Computed values

Q: What does GGA-PBEsol give for hcp Co?
A: The lattice parameter a is 2.454 Å, the c-axis lattice parameter is 3.964 Å, the ρ is 9.469 g/cm^3, the average nearest-neighbor distance is 2.436 Å and the average distance d_avg from Co to the 12 nearest atoms is 2.445 Å.
In experiments on it, a = 2.507, c = 4.069 Å (ε (hexagonal)) and the density is 8.9 g/cm³ (α, hcp, 293 K).